First-principles data

| compound | symmetry | theory | remark | result |
|---|---|---|---|---|
| cobalt metastannate | R3c | r²SCAN+U and PBEsol+U | signs depend on the cell's orientation | piezoelectric coefficient d15 1.2 pC/N; piezoelectric coefficient d22 0.4 pC/N; piezoelectric coefficient d31 -0.3 pC/N; piezoelectric coefficient d33 -1.4 pC/N |
| MgHgSe2 | Cm | r²SCAN+rVV10 and r²SCAN | signs depend on the cell's orientation | piezoelectric coefficient d11 -6.4 pC/N; piezoelectric coefficient d12 4.5 pC/N; piezoelectric coefficient d13 2.5 pC/N; piezoelectric coefficient d15 -8.1 pC/N; piezoelectric coefficient d24 11.2 pC/N; piezoelectric coefficient d26 7.7 pC/N |
| barium closo-dodecaborate | P31c | DFT-r2SCAN | signs depend on the cell's orientation | piezoelectric coefficient d11 4.4 pC/N; piezoelectric coefficient d15 1.7 pC/N; piezoelectric coefficient d31 0.1 pC/N; piezoelectric coefficient d33 0.0 pC/N |
| BaAg2SnTeS3 | P1 | r²SCAN+rVV10 and r²SCAN | signs depend on the cell's orientation | piezoelectric coefficient d11 -13.2 pC/N; piezoelectric coefficient d12 7.7 pC/N; piezoelectric coefficient d13 -3.6 pC/N; piezoelectric coefficient d14 4.7 pC/N; piezoelectric coefficient d15 10.0 pC/N; piezoelectric coefficient d16 5.5 pC/N |
| orthorhombic zinc tin nitride | Pna21 | DFT-r2SCAN | signs depend on the cell's orientation | piezoelectric coefficient d15 -6.0 pC/N; piezoelectric coefficient d24 -5.2 pC/N; piezoelectric coefficient d31 -2.4 pC/N; piezoelectric coefficient d32 -2.7 pC/N; piezoelectric coefficient d33 5.0 pC/N |
| MgHg2Se2S | Cmc21 | r²SCAN+rVV10 and r²SCAN | signs depend on the cell's orientation | piezoelectric coefficient d15 -24.6 pC/N; piezoelectric coefficient d24 -21.7 pC/N; piezoelectric coefficient d31 -5.2 pC/N; piezoelectric coefficient d32 -3.7 pC/N; piezoelectric coefficient d33 8.2 pC/N |
| KBiP2S6 | P21 | DFT-r2SCAN | signs depend on the cell's orientation | piezoelectric coefficient d34 -5.5 pC/N; piezoelectric coefficient d36 -9.8 pC/N |
| YNbRh2Bi2 | Pmn21 | DFT-r2SCAN | signs depend on the cell's orientation | piezoelectric coefficient d15 9.8 pC/N; piezoelectric coefficient d24 -5.9 pC/N; piezoelectric coefficient d31 4.8 pC/N; piezoelectric coefficient d32 -3.9 pC/N; piezoelectric coefficient d33 0.7 pC/N |
| SnSbF5 | Cc | DFT-r2SCAN | signs depend on the cell's orientation | piezoelectric coefficient d31 11.9 pC/N; piezoelectric coefficient d32 -8.7 pC/N; piezoelectric coefficient d33 -16.4 pC/N; piezoelectric coefficient d35 59.9 pC/N |
| trirutile LiFe2F6 | P42nm | r²SCAN+U and HSE06 | signs depend on the cell's orientation | piezoelectric coefficient d15 -3.1 pC/N; piezoelectric coefficient d31 -0.1 pC/N; piezoelectric coefficient d33 2.3 pC/N |
| In2Se3 | Cc | r²SCAN+rVV10 and r²SCAN | signs depend on the cell's orientation | piezoelectric coefficient d11 -5.9 pC/N; piezoelectric coefficient d12 5.7 pC/N; piezoelectric coefficient d13 0.4 pC/N; piezoelectric coefficient d15 -6.1 pC/N; piezoelectric coefficient d24 4.4 pC/N; piezoelectric coefficient d26 11.9 pC/N |
| strontium metagermanate | P212121 | DFT-r2SCAN | signs depend on the cell's orientation | piezoelectric coefficient d14 -3.5 pC/N; piezoelectric coefficient d25 -0.9 pC/N; piezoelectric coefficient d36 -3.8 pC/N |
| ZnCrTi(PO4)3 | R3c | r²SCAN+U and HSE06 | signs depend on the cell's orientation | piezoelectric coefficient d15 -0.3 pC/N; piezoelectric coefficient d22 0.5 pC/N; piezoelectric coefficient d31 0.0 pC/N; piezoelectric coefficient d33 -0.5 pC/N |
| ordered CuIn0.5Al0.5Se1.5S0.5 | P1 | DFT-r2SCAN | signs depend on the cell's orientation | piezoelectric coefficient d31 0.2 pC/N; piezoelectric coefficient d32 -0.2 pC/N; piezoelectric coefficient d33 0.0 pC/N; piezoelectric coefficient d34 -0.2 pC/N; piezoelectric coefficient d35 0.1 pC/N; piezoelectric coefficient d36 3.9 pC/N |
| Cu2CdSiSe2S2 | C2 | DFT-r2SCAN | signs depend on the cell's orientation | piezoelectric coefficient d14 -0.7 pC/N; piezoelectric coefficient d16 4.1 pC/N; piezoelectric coefficient d21 2.6 pC/N; piezoelectric coefficient d22 0.7 pC/N; piezoelectric coefficient d23 -2.9 pC/N; piezoelectric coefficient d25 -2.8 pC/N |
| CuAu-ordered Ga0.5Al0.5N | - | DFT-r2SCAN | signs depend on the cell's orientation | piezoelectric coefficient d15 -2.4 pC/N; piezoelectric coefficient d31 -1.3 pC/N |
| BaSr2As4 | Fdd2 | r²SCAN+rVV10 and r²SCAN | signs depend on the cell's orientation | piezoelectric coefficient d15 -7.4 pC/N; piezoelectric coefficient d24 6.5 pC/N; piezoelectric coefficient d31 0.3 pC/N; piezoelectric coefficient d32 2.0 pC/N; piezoelectric coefficient d33 -6.5 pC/N |
| magnesium hexafluoroantimonate | C2 | r²SCAN+rVV10 and r²SCAN | signs depend on the cell's orientation | piezoelectric coefficient d14 3.6 pC/N; piezoelectric coefficient d16 2.7 pC/N; piezoelectric coefficient d21 1.3 pC/N; piezoelectric coefficient d22 -1.4 pC/N; piezoelectric coefficient d23 0.1 pC/N; piezoelectric coefficient d25 -3.2 pC/N |
| stannite-type copper zinc silicon selenide | - | DFT-r2SCAN | signs depend on the cell's orientation | piezoelectric coefficient d14 -0.3 pC/N; piezoelectric coefficient d36 0.3 pC/N |
| ordered Ba2SiTe2.5Se1.5 | P1 | r²SCAN+rVV10 and r²SCAN | signs depend on the cell's orientation | piezoelectric coefficient d21 -0.6 pC/N; piezoelectric coefficient d22 0.9 pC/N; piezoelectric coefficient d23 -0.1 pC/N; piezoelectric coefficient d24 -2.0 pC/N; piezoelectric coefficient d25 -0.9 pC/N; piezoelectric coefficient d26 0.3 pC/N |
| ordered MgSnAs1.5P0.5 | C2 | r²SCAN+rVV10 and r²SCAN | signs depend on the cell's orientation | piezoelectric coefficient d34 -1.6 pC/N; piezoelectric coefficient d36 -1.7 pC/N |
| sodium yttrium diphosphate | P21 | DFT-r2SCAN | signs depend on the cell's orientation | piezoelectric coefficient d14 11.6 pC/N; piezoelectric coefficient d16 -1.3 pC/N; piezoelectric coefficient d21 -2.4 pC/N; piezoelectric coefficient d22 -5.3 pC/N; piezoelectric coefficient d23 7.2 pC/N; piezoelectric coefficient d25 6.6 pC/N |
| Y11Nb3O24 | P1 | DFT-r2SCAN | signs depend on the cell's orientation | piezoelectric coefficient d31 1.2 pC/N; piezoelectric coefficient d32 -1.0 pC/N; piezoelectric coefficient d33 2.9 pC/N; piezoelectric coefficient d34 14.1 pC/N; piezoelectric coefficient d35 -2.3 pC/N; piezoelectric coefficient d36 -4.8 pC/N |
| AsP2O7 | P1 | DFT-r2SCAN | signs depend on the cell's orientation | piezoelectric coefficient d11 2.4 pC/N; piezoelectric coefficient d12 5.3 pC/N; piezoelectric coefficient d13 -1.2 pC/N; piezoelectric coefficient d14 -6.6 pC/N; piezoelectric coefficient d15 10.8 pC/N; piezoelectric coefficient d16 16.6 pC/N |
| magnesium indate | P4122 | DFT-r2SCAN | signs depend on the cell's orientation | piezoelectric coefficient d14 -0.1 pC/N |
| Al3AsSe3 | Cm | r²SCAN+rVV10 and r²SCAN | signs depend on the cell's orientation | piezoelectric coefficient d31 0.6 pC/N; piezoelectric coefficient d32 0.6 pC/N; piezoelectric coefficient d33 -0.2 pC/N; piezoelectric coefficient d35 -2.5 pC/N |
| aluminium monoselenide | P63mc | r²SCAN+rVV10 and r²SCAN | signs depend on the cell's orientation | piezoelectric coefficient d15 -0.8 pC/N; piezoelectric coefficient d31 0.0 pC/N; piezoelectric coefficient d33 0.0 pC/N |
| Mg2GaSbO6 | R3 | DFT-r2SCAN | signs depend on the cell's orientation | piezoelectric coefficient d11 -0.8 pC/N; piezoelectric coefficient d14 0.7 pC/N; piezoelectric coefficient d15 5.1 pC/N; piezoelectric coefficient d22 1.5 pC/N; piezoelectric coefficient d31 -0.4 pC/N; piezoelectric coefficient d33 1.8 pC/N |
| VAs2O7 | P21 | r²SCAN+U and HSE06 | signs depend on the cell's orientation | piezoelectric coefficient d34 -9.9 pC/N; piezoelectric coefficient d36 -6.0 pC/N |
| CdZnSe2 | P-4m2 | r²SCAN+rVV10 and r²SCAN | signs depend on the cell's orientation | piezoelectric coefficient d15 -6.1 pC/N; piezoelectric coefficient d31 -2.0 pC/N |
| Ba4TiP4 | P-43n | r²SCAN+rVV10 and r²SCAN | signs depend on the cell's orientation | piezoelectric coefficient d14 7.5 pC/N |
| CsNbB2O6 | Pmn21 | DFT-r2SCAN | signs depend on the cell's orientation | piezoelectric coefficient d15 2.1 pC/N; piezoelectric coefficient d24 -13.9 pC/N; piezoelectric coefficient d31 5.7 pC/N; piezoelectric coefficient d32 -1.4 pC/N; piezoelectric coefficient d33 -0.4 pC/N |